Computed values

hexagonal Al₃Ir(112̄0) (P6₃/mmc), 4.3 Å slab by PBEsol (remark: doubtful: it includes the strain energy of another functional's geometry) => surface energy 1.54 J/m²
trigonal AlYN₂(112̄0) (P3m1), 5.2 Å slab by PET-MAD-S 1.6+D3(BJ) (machine-learned potential) => surface energy 1.34 J/m²
orthorhombic SnAg₂BaS₄(010) (I222), 10.7 Å slab by r2SCAN+rVV10 (remark: doubtful: it includes the strain energy of another functional's geometry) => surface energy 0.43 J/m²
monoclinic BiSb₃Se₃Te₃(010) (Cm), 8.3 Å slab by PBE => surface energy 0.21 J/m²
CeFeSi (P4/nmm), (100) surface, 10.0 Å film by PBEsol => surface energy 1.58 J/m²
InGaP2 (P3m1), (11-20) surface, 8.0 Å film by PBEsol => surface energy 0.61 J/m²
orthorhombic PdSi(001), 9.1 Å slab by LDA => surface energy 1.91 J/m²
orthorhombic CoIr₂(100) (Immm), 5.3 Å slab by PET-OMat-S (machine-learned potential) => surface energy 2.67 J/m²